Formula	System	Theory	Remark	Oxygen-17 quadrupolar coupling C_Q [MHz]
a-InGaZnO$_4$ obtained at a quenching rate of 3 K ps⁻¹	O atom (bonded to 2 Ga and 2 Zn at 1.89 to 2.30 Å), melt-quench model no. 5, without defects	HSE06 on r²SCAN geometries	such values missed their lab check; a learned potential made the glass	3.50
In-Ga-Zn oxide (amorphous, 2:1:1 metal atomic ratio)	O atom (bonded to 2 In and 2 Ga; 2.95 Å from the defect) at an O vacancy (charge 0; the missing O was bonded to 2 Ga and 1 Zn; nearest metals Ga at 1.4 Å, Ga at 1.5 Å, Zn at 2.1 Å, Ga at 2.8 Å and Ga at 3.7 Å)	LAK on r²SCAN geometries	such values missed their lab check; a learned potential made the glass	1.36